Calculated properties

SnGeO4 [P-421m], Ag substituting for Sn, 1 in 4 by WC -> calculated E_gap (HOMO-LUMO) 0.000 eV
In2PAs [P3m1], Si replacing In (site 3 of 6), 1 of 18 replaced by LDA -> calculated E_gap (HOMO-LUMO) 0.000 eV
15R-SiC, neutral C-site vacancy (site 1 of 5), 40-atom simulation cell by PBE+D3(BJ) -> calculated E_gap (HOMO-LUMO) 0.000 eV
In3GaAlAs5 [Cm] by PBEsol -> calculated E_gap (HOMO-LUMO) 0.000 eV